r2SCAN meta-GGA predicts that the 96 O atoms in a-InGaZnO4 (defect-free, quenched sample 5) (remark: not checked against measurements; a learned potential made the glass) has a mean initial-state O 1s binding-energy shift (of the 6 bonded to 2 Ga and 1 Zn, relative to the mean of all) of 0.19 eV, a mean initial-state O 1s binding-energy shift (of the 4 bonded to 2 Ga and 2 Zn, relative to the mean of all) of 0.05 eV, a mean initial-state O 1s binding-energy shift (of the 3 bonded to 1 Ga and 2 Zn, relative to the mean of all) of -0.45 eV, a mean initial-state O 1s binding-energy shift (of the 4 bonded to 1 Ga and 3 Zn, relative to the mean of all) of 0.16 eV, a mean initial-state O 1s binding-energy shift (of the 11 bonded to 2 In and 1 Ga, relative to the mean of all) of 0.02 eV and a mean initial-state O 1s binding-energy shift (of the 4 bonded to 2 In and 2 Ga, relative to the mean of all) of 0.45 eV.